Simulation summary

When CdTe (space group Pnma) is calculated with HSE06+D3(BJ), the theoretical min. direct gap is 1.766 eV. Experiment gives CdTe (F-43m) a band gap of 1.47 eV (300 K).
When GaBr2 (gallium dibromide) (space group C2/m) (at 1.5 GPa) is calculated with HSE06, the theoretical min. direct gap is 3.430 eV, the harmonic mean of the directional hole effective masses is 0.826 m₀ and the median optical transition energy E_med is 7.759 eV.